First-principles data

a-InGaZnO4, O atom (bonded to 1 Ga and 2 Zn; 3.96 Å from the defect) at an O vacancy holding one H (charge +1; as H on metal; the missing O was bonded to 2 In and 2 Zn; nearest metals In at 2.0 Å, Zn at 2.2 Å, Zn at 2.2 Å, In at 2.6 Å and Zn at 3.2 Å); LAK on r²SCAN geometries (remark: such values missed their lab check; a learned potential made the glass); NQCC C_Q for ¹⁷O: 3.00 MHz